{"formula": "GaAl5As2Sb4", "sg": "P3m1", "case": "Zn substituting for Ga, 1 in 4", "xc": "HSE06 hybrid DFT", "calculated widest gap in the density of states around E_F [eV]": 0.597, "calculated occupied-unoccupied gap [eV]": 0.000}
{"formula": "Fr2HgF6", "sg": "Fm-3m", "case": "neutral Fr-site vacancy (VFr), simulation box of 36 atoms", "xc": "r2SCAN meta-GGA", "remark": "doubtful: the average over energy may be far from the value at the Fermi level itself, and can even change the other way", "density of states within about 0.4 eV of the Fermi energy [states/eV per atom]": 0.635}
{"formula": "Sr2MgBi2", "sg": "Cmc21", "case": "(110) surface, 9.4 Å film", "xc": "HISS", "valence band maximum below the vacuum level [eV]": 3.4}
{"formula": "L12-ordered Fe3Pt", "case": "Zn on the Pt site (ZnPt), x_Zn = 11.1%", "xc": "DFT-LDA", "density of states within about 0.4 eV of the Fermi energy [states/eV per atom]": 1.526, "near-E_F spin polarization [%]": -0.24, "net magnetic moment of the simulation cell (spin only) [Bohr magnetons]": 64.44, "maximum atom-resolved spin moment [Bohr magnetons]": 2.319}
{"formula": "In10AlGaP12", "sg": "Cm", "xc": "HSE06 hybrid DFT", "calculated energy gap [eV]": 1.6}
{"formula": "MgHgTe2(100) surface", "sg": "Pmn21", "case": "9.2 Å thin film", "xc": "HISS+SOC", "calculated energy gap [eV]": 2.3}
{"formula": "Ge2O3", "case": "neutral Ge-site vacancy (VGe) (3-fold site) in a sheet, supercell of 30 atoms, under germanium-rich conditions", "xc": "GAM", "defect formation enthalpy ΔH_f [eV]": 3.4}
{"formula": "AuCuSn2", "sg": "P1", "case": "neutral native Sn interstitial (Sn_i), simulation box of 24 atoms", "xc": "SG4", "density of states within about 0.4 eV of the Fermi energy [states/eV per atom]": 0.372}
{"formula": "ZrVO4", "sg": "P2/c", "case": "neutral O vacancy (3-fold site), 24-atom cell", "xc": "HSE06 hybrid DFT", "calculated occupied-unoccupied gap [eV]": 2.110, "net magnetic moment of the simulation cell (spin only) [Bohr magnetons]": 6, "maximum atom-resolved spin moment [Bohr magnetons]": 1.857}
{"formula": "Sn4Hg2Se3Te3", "sg": "Pm", "xc": "PET-MAD-S 1.6 (machine-learned potential)", "Debye temperature Θ_D from the average sound velocity [K]": 143.8}
{"formula": "Bi2Te3-type indium(III) telluride", "sg": "R-3m", "case": "Nb on the In site (NbIn), 1 in every 14 substituted", "xc": "r2SCAN+rVV10", "density of states within about 0.4 eV of the Fermi energy [states/eV per atom]": 0.241}
{"formula": "PbSnS2", "sg": "C2/m", "xc": "HISS", "calculated minimum direct band gap [eV]": 0.320}